Q: What does r2SCAN meta-GGA give for ordered In0.5Al0.5N [P3m1] (remark: doubtful: it includes the strain energy of another functional's geometry)?
A: The formation energy from the elements is -0.73 eV per atom.